DFT results

With r2SCAN meta-GGA, we obtain for Rb2SrF4 (No. 64) a formation energy from the elements of -3.40 eV atom⁻¹.
With r2SCAN+rVV10, we obtain for GaS (No. 166) a formation energy from the elements of -0.77 eV atom⁻¹. Experiment gives GaS (P63/mmc) a formation enthalpy of -50 kcal/mol (298 K).
With r2SCAN meta-GGA, we obtain for YMnO3 (No. 11) a formation energy from the elements of -2.98 eV atom⁻¹.
With DFT (PBE), we obtain for ThIr2As2 (No. 129) a formation energy from the elements of -0.76 eV atom⁻¹.
Calculations on Ta3Ni3OsB (No. 63) with DFT (PBE) yield a formation energy from the elements of -0.44 eV atom⁻¹.
With DFT (PBE), we obtain for LiSrCa2 (F-43m) a formation energy from the elements of 0.08 eV atom⁻¹.
Calculations on Cs2K3AgAs2 (No. 194) with r2SCAN+rVV10 yield a formation energy from the elements of -0.47 eV atom⁻¹.
With r2SCAN meta-GGA, we obtain for LuSbTe (P4/nmm) (no spin) a formation energy from the elements of -1.10 eV atom⁻¹.